Simulation summary

r2SCAN predicts that Al2ZnAu5 [#15] has a mean Bader charge (Au) of -0.86 e, a mean Bader charge (Zn) of 0.48 e and a mean Bader charge (Al) of 1.92 e.

r²SCAN+U predicts that CrMgSF5 [#1] has a mean Bader charge (Mg) of 1.79 e, a mean Bader charge (Cr) of 2.05 e, a mean Bader charge (S) of 0.02 e and a mean Bader charge (F) of -0.77 e.

r2SCAN predicts that Ca3LaGa2 [Pmc21] has a mean Bader charge (Ca) of 1.24 e, a mean Bader charge (La) of 1.07 e and a mean Bader charge (Ga) of -2.40 e.

r2SCAN predicts that AlPt2Ti2Sb [#122] has a mean Bader charge (Ti) of 1.54 e, a mean Bader charge (Pt) of -2.49 e, a mean Bader charge (Al) of 1.85 e and a mean Bader charge (Sb) of 0.05 e.